compound	space group	functional	refractive index extrapolated to infinite wavelength	high-frequency dielectric constant	n at 589 nm	long-wavelength refractive-index anisotropy	birefringence value (Δn) at λ = 589 nm	Abbe number
NaLi4TaO5	C2/m	r²SCAN shifted to the HSE06 gap	1.81	3.28	1.84	0.034	0.036	34